Simulation summary

With HSE06 on r²SCAN+rVV10 geometries, we obtain for tetragonal (P42/nmc) ZrO2 with Ga on 3.12% of the cation sites and V on 3.12% of the cation sites (stress-free, one quasi-random Zr30GaVO64 cell) (remark: the same calculation in r2SCAN+rVV10 missed its lab check) an energy above the polar orthorhombic phase (Pca2_1) of -4.3 meV per formula unit.
Calculations on Sb-doped In$_{2}$O$_{3}$ (Ia-3, 4.8×10²⁰ cm⁻³, 1.56% of In sites substituted) (neutral dopant in a periodic supercell, site coordinated by 6 O, undoped r2SCAN lattice parameters, without SOC) with LAK on r²SCAN geometries (remark: not checked against measurements) yield a free-electron count per dopant of 2.
Calculations on a Sc-for-Zr substitution in m-zirconium oxide (charge +1, spin 1, about C1 symmetry, nucleus: O with 1 Sc at 2.19 Å and 2 Zr at 2.19 to 2.30 Å, 2.73 Å from the atom with the most spin) with r²SCAN on HSE06 geometries (remark: a lower, rearranged state exists) yield an oxygen-17 quadrupole coupling constant (QCC) of -11.4 MHz and a Voronoi spin population of the atom of 0.738 electrons.
Calculations on 2H-MoTe$_{2}$ (P63/mmc) containing 1.6×10²¹ cm⁻³ substitutional Ta_Mo defects (12.5% of Mo sites) (layered bulk, neutral dopants in a periodic supercell, undoped r2SCAN+rVV10 lattice parameters, without SOC) with LAK on r²SCAN+rVV10 geometries (remark: not checked against measurements) yield a conduction band edge spin splitting (minority minus majority) of 0.023 eV.
Calculations on Ti(C$_{6}$H$_{6}$)$_{2}$(g) + 3 SiH$_{2}$Cl$_{2}$(g) → TiSi(s) + 2 C$_{6}$H$_{6}$(g) + 2 SiHCl$_{3}$(g) + 2 H$_{2}$(g) with optB88-vdW//rev-vdW-DF2 (remark: this method missed its lab check, putting depositions too far uphill) yield an electronic contribution to the reaction energy of -1.60 eV, a reaction free energy at 200 °C with each gas at 1 bar of -2.64 eV, a reaction free energy at 300 °C with each gas at 1 bar of -2.84 eV and a reaction free energy at 400 °C with each gas at 1 bar of -3.04 eV.
With r²SCAN+rVV10//rev-vdW-DF2, we obtain for CH3CH2O adsorbed on Mo(110) precovered with 2.3 acac per nm² (1.75 nm² cell, acac: acetylacetonate) (remark: the same calculation in rev-vdW-DF2 missed its lab check on clean surfaces; the layer has a lower arrangement that the search missed) an E$_{f}$ [CH$_{4}$(g)/H$_{2}$O(g)/H$_{2}$(g) reference] of -0.02 eV.
Calculations on the mean spectrum of 8 random O atoms in Ga$_{2}$O$_{3}$ in the amorphous state (no defects, quench #5, broadening = 1 eV, energy calibrated to expt. ZnO peak) with r²SCAN with a full core hole (remark: such values missed their lab check; a learned potential made the glass) yield an O K-edge onset energy (σ = 0.25 Mb) of 532.52 eV, an O K-edge absorption centroid position in the 528–548 eV window of 538.99 eV, a 1st peak energy in O K-XANES (of 2 peaks) of 534.6 eV and an O K-edge photoabsorption peak location (no. 2 of 2) of 539.8 eV.
With HSE06 ΔSCF on r²SCAN+rVV10 geometries, we obtain for a C atom (bonded to 3 H and O) of intact adsorbed MeOH on Al$_{2}$O$_{3}$ (amorphous, bare surface) (surface coverage 0.90 nm⁻²) (remark: not checked against measurements; one small patch, and a learned potential made the glass; at best metastable, as a reacted form is lower) a C 1s ΔBE vs. C bonded to 3 H and O in MeOH gas of 1.16 eV.
With HISS, we obtain for interstitial O near the interface of amorphous HfO2 on monolayer MoS2 (0.4 Å into the monolayer MoS2 from interface 1, bonded to 3 Hf at charge +1, bonded to 3 Hf at charge -2) (remark: one site in one model; shallow levels aren't counted; includes a wider rearrangement of the stack; the defect moves or rebonds away from this site; its depth differs with its charge) a lowest-energy charge state when the Fermi level lies at the monolayer MoS$_{2}$ valence-band edge of 0.00 e and a thermodynamically stable charge state q at E$_{F}$ = E$_{c}$ of monolayer MoS$_{2}$ of -2 e.
Calculations on the complex formed by a Li-for-Ga substitution and a Mg-for-Ga substitution in wurtzite gallium mononitride in No. 186 (net magnetization 1 μB (q = 0), 2 μB (q = -1), metastable geometry for q = -1) with HISS (remark: a lower electronic state was found; such barriers missed their lab check, and real ones can be far lower) yield a classical barrier for electron capture at charge state 0 (configuration-coordinate diagram) of 0.02 eV, a Marcus barrier for conduction-band electron capture by the 0 charge state of 0.02 eV and a Marcus barrier for valence-band hole capture by the -1 charge state of 0.95 eV.
With optB88-vdW on rev-vdW-DF2 geometries, we obtain for an ordered monolayer of the silanetriol C12H25F3O3Si (O-H* + R-Si(OH)3 → O-Si(OH)2R* + H2O, R = 12,12,12-trifluorododecyl) on (0001) surface of β-Si$_{3}$N$_{4}$ with OH and NH coverages of 6.0 and 6.0 nm⁻² (packing density 2 molecules/nm², 1 per supercell) (remark: not checked against measurements; the silanes aren't cross-linked; the uncoated surface has a lower, rebuilt form) a per-molecule reaction energy ΔE$_{r}$ (from the uncoated surface and gaseous reactant, ΔE$_{r}$ < 0 favorable) of -2.06 eV.
With r2SCAN, we obtain for the complex formed by a C-for-B substitution and antisite N on the B sublattice in h-boron nitride in No. 194 (at the measured lattice, charge 0, C1 symmetry, atom: the defect's N, with 2 N as neighbours) an Einstein wavenumber ν̃_E in the stiffest direction with the remaining atoms held fixed of 786 1/cm, a single-atom vibrational frequency along the axis of intermediate stiffness with all other atoms frozen of 766 1/cm and an Einstein-oscillator wavenumber ν̃_E for one atom vibrating along its axis of smallest force constant in an otherwise rigid lattice of 449 1/cm.
Calculations on the reaction AsH2C(CH3)3(g) + CH3* → AsHC(CH3)3* + CH4(g) (exchange with a surface group; the molecule's H atom bonds to the surface group's C atom, and the rest of the molecule stays on the surface) at a surface Ga atom on GaP(110), otherwise clean (H on an adjacent P atom, 1.25 nm² surface cell) with rev-vdW-DF2//r²SCAN+rVV10 (remark: not checked against measurements) yield an activation energy E$_{a}$ measured from the adsorbed state of 1.58 eV, a TS energy relative to isolated reactants of 0.66 eV and an activation barrier for the reverse reaction, starting from the adsorbed products of 1.53 eV.
Calculations on the short-circuited TaN(111)/wz-Al$_{0.67}$Sc$_{0.33}$N(0001)/TaN(111) heterostructure with each electrode terminated by its Ta plane (8 cation planes thick, ordered alloy with zigzag chains of the rarer cation, rock-salt TaN strained to fit the film, abrupt single-domain model, polarized from bottom to top, with one N moved from the film's outermost layer into the electrode at the top interface, one per 55 Å², neutral cell) with LDA on r²SCAN+rVV10 geometries (remark: not checked against measurements; the electrode is strained by up to 5.4%; an electrode reconstructed; the defect may be spread over several sites) yield a N transfer energy from the film into the electrode of 1.54 eV.
Calculations on a surface Hf atom (bonded to 6 O, and to S of the adsorbate; 1.1 Å below the adsorbate-free surface's top heavy atom) beside intact adsorbed BuSH on bare monoclinic HfO2(-111) (coverage 0.76 per nm²) with r²SCAN ΔSCF on r²SCAN+rVV10 geometries (remark: its lab check passed, but had no case like this; less sure for a transition metal in a compound) yield a Hf 4f7/2 chemical shift referenced to the substrate's own Hf 4f7/2 line of 0.15 eV, a Hf 4f7/2 BE shift from the substrate line (initial-state part only) of 0.16 eV and a core-hole screening contribution to the Hf 4f7/2 BE shift relative to the substrate signal of -0.01 eV.
Calculations on an O atom (bonded to 1 Ga and 3 Zn; 3.45 Å from the defect) at interstitial H (charge -1; as H on metal; nearest metals Zn at 1.6 Å, Zn at 1.6 Å, Ga at 3.0 Å, Zn at 3.5 Å and Zn at 3.6 Å) in Ga-Zn-O in the amorphous phase (Ga:Zn at. ratio 1:2) with r2SCAN (remark: not checked against measurements; a learned potential made the glass; usually not the lowest form at this charge; includes a lasting rearrangement of the glass; without the cell's charged background, about 0.2 eV higher per unit of positive charge; with the core hole its sign may differ) yield an O 1s XPS binding energy shift (initial-state approximation) referenced to the mean of all O sites in the defect-free film of 0.35 eV and a defect-induced initial-state shift in the O 1s binding energy of the same atom of 0.06 eV.
With r²SCAN+rVV10 on rev-vdW-DF2 geometries, we obtain for an ordered monolayer of the phosphonic acid C18H39O3P (R-PO(OH)2 → RPO3H* + ½ H2, R = octadecyl) on bare Ti(0001) (remark: not checked against measurements; r2SCAN+rVV10's magnetism here may be an artefact; a small difference, which magnifies errors; at one density or more, without spin, though the layer may be magnetic; at one density or more, a packing that reacted further is lower, so the layer may not last) a ΔE per added molecule (3.85 → 4.49 molecules/nm², ΔE < 0 favorable) of -7.4 eV.
Calculations on a Cu-for-Hf substitution in zircon-type hafnium(IV) silicate (charge -2, spin 1/2, about C2v symmetry, nucleus: Si with 4 O at 1.62 to 1.64 Å, 3.51 Å from the atom with the most spin, mean of 2 alike) with HSE06 yield a Voronoi spin population of the atom of 0.003 electrons, an atomic s spin population ρ$_{s}$ (PAW sphere) of 0.001 electrons, a spin-up minus spin-down p occupation in the atom's PAW sphere of 0.002 electrons and a d contribution to the site's PAW-sphere spin magnetisation of 0.001 electrons.
Calculations on interstitial Cl in TaN in P-6m2 (Cl takes a site of N and pushes that atom out, under 1 bar of Cl2, if no compound forms) with r²SCAN+rVV10 on rescaled r²SCAN geometries (remark: not checked against measurements; the small cell strains the interstitial, raising its energy) yield a log10 of the chlorine solubility (atoms per host atom) at 100 °C of -127.5, a log10 of the chlorine solubility (atoms per host atom) at 400 °C of -72.8 and a log10 of the chlorine solubility (atoms per host atom) at 800 °C of -47.4.
Calculations on the band of the symmetric N-H stretch of NH2 bonded to Si (2 modes per cell) at the reacting site before the step N-H* + Hf(NEtMe)4 → N-Hf(NEtMe)3* + HNEtMe on Si(100)-(2×1), with one NH2 and one H on each dimer, and every NH2 on the same side of the row (1.2 nm² cell) with PBEsol (remark: not checked against measurements; rough, from few k-points) yield an I$_{IR}$ per cell (in-plane, x + y) of 15 km/mol.
With r2SCAN, we obtain for one carbon atom introduced into the amorphous MoN structure (mean across simulation boxes, uncorrected for zero-point motion) (remark: not checked against measurements; a most stable site has a host atom moved to another place, and a lower one may have been missed; the glass itself settled at a saddle, which makes this unsure; leaves out a cell with no converged saddle; for H in metallic glasses such barriers are mostly above the measured ones; a learned potential made the glass) a diffusion activation energy E$_{D}$ of 3.18 eV.
With r²SCAN+rVV10//rev-vdW-DF2, we obtain for AlH(CH3)2Cl adsorbed on Al/Cu-terminated θ-CuAl2(101) (remark: the same calculation in rev-vdW-DF2 missed its lab check; a bond is so stretched that an adsorbate may be little more than its pieces) an energy of formation from Al(s), CH$_{4}$(g), HCl(g) and H$_{2}$(g) of -1.47 eV.
With r²SCAN on HSE06 geometries, we obtain for the complex formed by a B-for-C substitution and a Ga-for-Si substitution in 4H-carborundum (4H polytype, charge -1, spin 1/2, on the hexagonal site of Si and the quasi-cubic site of C, about Cs symmetry, nucleus: Si with 3 C at 1.89 to 1.90 Å and 1 B at 1.91 Å, 1.91 Å from the atom with the most spin, mean of 2 alike) (remark: the isotropic part lacks core polarization) an isotropic HFCC of ²⁹Si of 16.1 MHz and an anisotropic HF interaction constant b for ²⁹Si (defined by A∥ = a + 2b) of -2.11 MHz.
With HISS, we obtain for near-interfacial O_i defect in an a-HfO$_{2}$/a-In$_{2}$O$_{3}$ stack (3.4 Å deep in a-HfO$_{2}$ from interface 2, 3 Hf + 1 O bonded in charge state 0, 3 Hf bonded in charge state -2, E$_{F}$ = VBM of amorphous In$_{2}$O$_{3}$, O$_{2}$-molecule chemical potential) (remark: one site in one model; not checked against measurements) an E$_{form}$(q = 0) of 1.06 eV and an E$_{form}$(q = -1) of 4.23 eV.
Calculations on a free-standing (001) slab of polar orthorhombic (Pca21) ZrO$_{2}$ with 6 cation layers (polar along c, 1×2 in-plane supercell, 2 ion pairs adsorbed (OH⁻ on the positive side, H⁺ on the negative side), 2 substitutional indium on zirconium sites and 1 oxygen vacancy per 53 Å² supercell, dopants in the cation plane nearest the positive polar surface) with PBEsol on r²SCAN+rVV10 geometries (remark: not checked against measurements; includes a lasting rearrangement of the host) yield a solution energy per indium atom from bixbyite In$_{2}$O$_{3}$, releasing monoclinic ZrO$_{2}$ of 0.047 eV per In.
Calculations on interstitial H near the interfaces of HfO$_{2}$ over SiO$_{2}$ on Si(001) (amorphous SiO$_{2}$ side, 1.4 Å from Si/SiO$_{2}$ interface 1 at the upper Si(001) face, +1 charge state bonded to 2 Si, -1 state to 1 Si) with HSE06 (remark: one site in one model; its rebonding leaves an atom further out short of a bond; this method missed its lab check) yield a (0/-1) charge transition level above the Si VBM of 0.84 eV, an energy from the 0/-1 defect level up to the conduction band minimum of silicon of 0.29 eV, an ε(0/-1) − E$_{VBM}$, a-SiO$_{2}$ of 4.69 eV, a (0/-1) charge transition level below the CBM of amorphous SiO$_{2}$ of 2.78 eV, an ε(0/-1) − E$_{VBM}$, a-HfO$_{2}$ of 4.04 eV and a (0/-1) charge transition level below the CBM of amorphous HfO$_{2}$ of 1.52 eV.
With r²SCAN+rVV10, we obtain for one H2O molecule in LaAlO$_{3}$ in the amorphous state (transition state with closest guest–host pair H···O at 1.40 Å, in one cell's bottleneck centred 1.14 Å from the nearest atom of the glass without the guest) (remark: a learned potential made the glass; bonds of the glass change; for the intact gas, which may also react with the glass; the gas reacts beyond the saddle; one of the path's saddles is unconfirmed, so the barrier may be too low; a lower path may be missing) a total Bader charge of the molecule of -0.16 e, a maximum bond length in the molecule of 1.038 angstrom, a largest atomic displacement u$_{max}$ (glass atoms only) of 1.23 angstrom and a glass strain energy of 2.48 eV.
Calculations on an O atom (bonded to 1 In, 1 Ga and 2 Zn; 3.89 Å from the defect) at interstitial H (charge +1; as a hydroxyl; nearest metals Zn at 2.5 Å, Zn at 2.5 Å, In at 2.6 Å, In at 2.7 Å and In at 2.8 Å) in amorphous InGaZnO_x (In/Ga/Zn molar ratio 1/3/2) with LAK on r²SCAN geometries (remark: such values missed their lab check; a learned potential made the glass) yield a ¹⁷O NMR quadrupolar coupling parameter C_Q of 4.04 MHz.
With DD-PBE0 on HSE06 geometries, we obtain for the complex formed by a C-for-Si substitution and a Zr-for-Si substitution in quartz (silicon(IV) oxide) in No. 154 (charge +1, spin 1/2, about C1 symmetry, nucleus: Si with 4 O at 1.60 to 1.63 Å, 3.4 Å from the atom with the most spin) (remark: the isotropic part lacks core polarization) an isotropic HFCC of ²⁹Si of 1.43 MHz and an anisotropic HF interaction constant b for ²⁹Si (defined by A∥ = a + 2b) of -0.47 MHz.
Calculations on a neutral Bi atom on As's site in clean GaAs(001)-β2(2×4) (2.55 nm² surface cell) with HSE06-D3(BJ)//r²SCAN+rVV10 (remark: r2SCAN+rVV10 missed its lab check) yield an E$_{seg}$ (layer 7 → layer 1), negative if favorable of -0.94 eV, a segregation energy from the seventh atomic layer to the third atomic layer (a fourfold site) (negative if favourable) of -0.40 eV, a segregation energy from the seventh atomic layer to the third atomic layer (a threefold site next to one anion) (negative if favourable) of -1.02 eV and a layer-7-to-layer-5 segregation energy, negative if favourable of -0.20 eV.
With rev-vdW-DF2, we obtain for O adatom on Ru(0001) precovered with 5.9 CH$_{3}$ per nm² (surface cell area 1.02 nm²) a Bader charge on the adsorbate (net) of -0.88 e, a ΔΦ (after minus before adsorption) of 0.37 eV and a highest adsorbate normal-mode frequency (harmonic approximation) of 466 1/cm.
With r2SCAN, we obtain for a Ga atom (bonded to 4 O; 3.63 Å from the defect) at an O vacancy holding one H (charge -1; as H on metal; the missing O was bonded to 2 In, 1 Ga and 1 Zn; nearest metals Ga at 1.6 Å, In at 2.1 Å, In at 2.2 Å, Zn at 2.9 Å and Zn at 3.0 Å) in amorphous In-Ga-Zn oxide (In:Ga:Zn = 3:2:1) (remark: such values missed their lab check; a learned potential made the glass; it may ionize in a larger cell; metals trap two of the electrons, and in HSE06 such forms are almost never as stable as charge +1) a ⁷¹Ga quadrupolar coupling constant C_Q of -10.4 MHz and an asymmetry η$_{Q}$ of the quadrupole coupling tensor of 0.18.